DFT results

intermetallic MnPd2Sn (Fm-3m), (110) face, 6.7-Å-thick slab | PBEsol+DMFT | theoretical band gap: 0.0 eV